compound  symmetry  system  method  remark  result  expt.
Hf2Pd3Hg  P4mm  (110) surface  DFT (r2SCAN)  -  E_vac − EF 4.43 eV  -
4H-ZnS  P63mc  -  Boltzmann equation in r2SCAN  -  Wigner coherence term as a fraction of the total lattice thermal conductivity at 300 K (r2SCAN, Boltzmann transport) 0.52 %; anisotropy factor κ_lat(max)/κ_lat(min) at T = 300 K from the BTE with the r2SCAN meta-GGA 1.05; lattice contribution to the thermal conductivity along the least conducting axis at 300 K, calculated by solving the BTE with the r²SCAN functional 29.92 W/(m·K); average phonon linewidth-to-frequency ratio at 300 K from the Boltzmann transport equation with r2SCAN 1.83 %; average lattice thermal conductivity at 300 K from the Boltzmann transport equation with r2SCAN 30.88 W/(m·K)  ZnS (F-43m): thermal conductivity 27 W/(m K) (m-ZnS grade)
rhombohedral ScLa₃Se₆  No. 148  -  DD-RSH-CAM with spin-orbit coupling  -  theoretical DD-RSH-CAM Eg(min. direct) − Eg(fundamental) 0.13 eV  -
rhombohedral SbSiTe₃  No. 148  temperature: 600, bands: hse06, doping: 19  Boltzmann transport with scattering in proportion to the density of states (r2SCAN's bands fitted to HSE06's, with spin-orbit coupling)  -  thermopower at n = 10¹⁹ cm⁻³ and T = 600 K with a scattering rate proportional to the density of states -118 μV K⁻¹; p-type Seebeck coefficient S (10¹⁹ cm⁻³, 600 K, DOS-proportional scattering) 295 μV K⁻¹  -
rhombohedral MoCaF₆  No. 148  -  r2SCAN+U  -  formation energy per atom -3.31 eV atom⁻¹  -
orthorhombic Sc₃Sb₂Se  No. 71  -  DFT (r2SCAN)  -  magnetic moment 0.00 Bohr magnetons per atom  -
Ag4SiO4  P42/n  temperature: 300  Boltzmann equation in PET-MAD, on a structure that the potential relaxed and DFT didn't  -  proportion of lattice thermal conductivity due to interband phonon tunnelling at 300 K (Boltzmann transport, machine-learned interatomic potential) 25.39 %; relative weight of the four-phonon channel in the scattering of phonons that carry heat, from MLIP-based Boltzmann transport at 300 K 20.9 %; mean free path above which phonons carry half of the heat at 300 K (Boltzmann transport, machine-learned potential) 3.6 nm; lattice thermal conductivity along the a axis at 300 K from the Boltzmann transport equation with a machine learning interatomic potential 1.15 W/(m·K); b-axis lattice thermal conductivity at 300 K (machine-learned interatomic potential, phonon BTE) 1.15 W/(m·K); c-axis lattice thermal conductivity at 300 K from the Boltzmann transport equation with a machine-learned potential 0.80 W/(m·K)  -
orthorhombic ZnErCsTe₃  No. 63  -  hybrid DFT (HSE06)  4f levels left out  theoretical energy band gap 2.08 eV  band gap 2.12 eV (approximate value)